{"formula": "HfTi3Si4", "sg": "Pm", "xc": "MS2", "near-Fermi-level density of states (DOS, window half-width ≈ 0.4 eV) [states/eV per atom]": 0.352}
{"formula": "RuPtCu2Al8", "sg": "C222", "case": "-1.5% biaxial strain in the (001) plane", "xc": "r2SCAN meta-GGA", "near-Fermi-level density of states (DOS, window half-width ≈ 0.4 eV) [states/eV per atom]": 0.384, "strain energy [meV/atom]": 4.512, "⟨σ_∥⟩ (tension positive) [GPa]": -3.389}
{"formula": "Au2In6Sn", "sg": "P-3m1", "xc": "r2SCAN meta-GGA", "near-Fermi-level density of states (DOS, window half-width ≈ 0.4 eV) [states/eV per atom]": 0.302}
{"formula": "CuAsTe", "sg": "Pnma", "xc": "r2SCAN meta-GGA", "near-Fermi-level density of states (DOS, window half-width ≈ 0.4 eV) [states/eV per atom]": 0.195}
{"formula": "NbWTi2O8", "sg": "Immm", "case": "+1.5% uniaxial strain along [100]", "xc": "DFT-LDA", "near-Fermi-level density of states (DOS, window half-width ≈ 0.4 eV) [states/eV per atom]": 0.522, "strain energy [meV/atom]": 2.061, "longitudinal stress in uniaxial tension (+) or compression (−) [GPa]": 4.221}
{"formula": "Ir3Ge7-type Mo3Sb7", "xc": "DFT-LDA", "near-Fermi-level density of states (DOS, window half-width ≈ 0.4 eV) [states/eV per atom]": 0.832}
{"formula": "spinel Ni3O4", "xc": "DFT (PBE)", "near-Fermi-level density of states (DOS, window half-width ≈ 0.4 eV) [states/eV per atom]": 0.622}
{"formula": "TiPtSe4", "sg": "P21/m", "case": "on the lattice of SnPtSe4", "xc": "rev-vdW-DF2", "remark": "doubtful", "near-Fermi-level density of states (DOS, window half-width ≈ 0.4 eV) [states/eV per atom]": 0.365}
{"formula": "Zr2CN", "sg": "P4/mmm", "case": "P4/mmm order with 67% unlike pairs", "xc": "RPBE", "near-Fermi-level density of states (DOS, window half-width ≈ 0.4 eV) [states/eV per atom]": 0.252}
{"formula": "CdSn5Se6", "sg": "Cmm2", "xc": "DFT (PBEsol)", "near-Fermi-level density of states (DOS, window half-width ≈ 0.4 eV) [states/eV per atom]": 0.176}
{"formula": "CaHfPd7Hg3", "sg": "Pm", "case": "on the lattice of CaHfCu7Hg3", "xc": "DFT (PBEsol)", "near-Fermi-level density of states (DOS, window half-width ≈ 0.4 eV) [states/eV per atom]": 0.381}
{"formula": "TiMoN2", "sg": "P-6m2", "case": "P-6m2 order with 12% unlike pairs", "xc": "DFT-LDA", "near-Fermi-level density of states (DOS, window half-width ≈ 0.4 eV) [states/eV per atom]": 0.439}
{"formula": "simple cubic Bi", "case": "started as Pm-3m", "xc": "DFT (PBEsol)", "remark": "doubtful", "near-Fermi-level density of states (DOS, window half-width ≈ 0.4 eV) [states/eV per atom]": 0.544}
{"formula": "Ru4Ir3", "sg": "P3m1", "case": "at 6 GPa", "xc": "WC", "near-Fermi-level density of states (DOS, window half-width ≈ 0.4 eV) [states/eV per atom]": 0.852}
{"formula": "Ta3Nb4VN8", "sg": "Cm", "case": "-2.4% biaxial strain in the (001) plane", "xc": "r2SCAN meta-GGA", "near-Fermi-level density of states (DOS, window half-width ≈ 0.4 eV) [states/eV per atom]": 0.084, "strain energy [meV/atom]": 29.88, "⟨σ_∥⟩ (tension positive) [GPa]": -19.93}
{"formula": "InVTe4", "sg": "P21/m", "case": "spins ferromagnetic", "xc": "DFT (PBE)", "near-Fermi-level density of states (DOS, window half-width ≈ 0.4 eV) [states/eV per atom]": 0.592, "spin polarization near the Fermi level [%]": 30.20, "maximum spin magnetic moment on a single atom [μB]": 1.736}